formula  system  functional  remark  result
gaseous TeS2  name: tellurium disulfide  binary-encounter-Bethe (BEB) theory on G0W0 levels//ωB97X-D3(BJ)  this method missed its lab check  total electron-impact ionization cross section at the peak 13.4 Å²
gaseous ZrCp(NMe2)  name: (cyclopentadienyl)(dimethylamido)zirconium  binary-encounter-Bethe (BEB) theory on G0W0 levels//ωB97X-D3(BJ)  not checked against measurements  total electron-impact ionization cross section at the peak 28.1 Å²; incident electron energy at maximum ionization cross section 67 eV